Crystal & Space group & System & Functional & Remark & A_iso(⁵¹V) [MHz] & Vanadium-51 axial hyperfine parameter b (with A∥ = a + 2b) [MHz] \\
\hline
4H-CSi & #186 & defect pair of vanadium incorporated on the Si sublattice and a C vacancy, 4H polytype, charge -2, spin 1/2, on the hexagonal site of C and the quasi-cubic site of Si, about Cs symmetry, nucleus: V with 3 C at 2.12 to 2.26 Å and 3 Si at 2.49 to 2.59 Å, part of the defect and with the most spin & r²SCAN on HSE06 geometries & transition-metal guests' couplings missed their lab check; the orbital term is left out, and may be large & -30.3 & -62.7 \\